According to SevenNet-0 (machine-learned potential), Ca2O6PbZr in P2_1/c has a bulk modulus K of 125 GPa. According to PBEsol+DMFT, titanium monoboride in Pnma (+2.4% (010) biaxial strain) has a largest paramagnetic-state d-shell local moment at long times of 0.114 μ_B, a maximum instantaneous local moment of a d shell of 1.576 μ_B and a quasiparticle mass enhancement of 1.149. According to LAK, CsIBr6 in P-1 has a calculated band gap of 2.09 eV. At the hybrid DFT (HSE06) level, Co8In3Mn4Zn in Pm-3m shows a N(E) within ~0.4 eV of EF of 0.449 states/eV per atom, a spin polarisation near the Fermi level of -52.83 % and a largest on-site spin moment of 3.930 μ_B. At the r2SCAN+SOC level, SeTi2 in P6_3/mmc shows a N(E) within ~0.2 eV of EF of 0.659 states/eV per atom. At the PET-MAD-S 1.6+D3(BJ) (machine-learned potential) level, cubic bismuth pyrostannate (uniaxial strain ε = +2% along [110]) shows a volume of 13.6 A^3/atom. At the DFT-PBEsol level, H6LiNa2Ni in Fm-3m shows a calculated band gap of 0.00 eV. At the DFT (LDA) level, Hg2Mg2S3Se in R3m shows a volume of 24.1 A^3/atom.